Computed values

HISS predicts that ordered Mn3Ge0.5Si0.5 in Pm-3 (remark: doubtful: the result may owe much to the strain of another method's geometry) has a net moment of 2.8 μB per atom.
MACE-MPA-0 (machine-learned potential) gives RuIr2Co in I4/mmm (remark: without LO-TO splitting) a top optical phonon of 196 cm⁻¹.
DFT (PBEsol) gives ordered InTe0.5Se0.5 in R-3m a density of states within about 0.2 eV of the Fermi level of 0.470 states/eV per atom and a mean Fermi velocity of 8.263 10⁵ m/s.
DFT-LDA gives a sheet of GaGeSe in R-3m (1 layer) an energy of formation of -0.3 eV per atom.
HSE06 hybrid DFT gives the (0001) surface plane of CoPd in R-3m (8.4 Å film) (remark: doubtful: it includes the strain energy of another functional's geometry) a surface energy of 0.6 J/m².
r2SCAN meta-GGA predicts that La3YPtCu3 in Pmm2 has a mean distance from La to its 7 nearest neighbours of 3.090 Å.
SG4 gives the (110) surface plane of Zn2OSe in I-42d (5.4 Å film) an ionization potential of 5.6 eV.
HSE06 hybrid DFT predicts that Sn substituting for Ge (next to 1 Ge, 3 Pd and 5 Zr) in Zr2PdGe2 in C2/m (1 in 12) has a density of states within about 0.4 eV of the Fermi level of 0.379 states/eV per atom.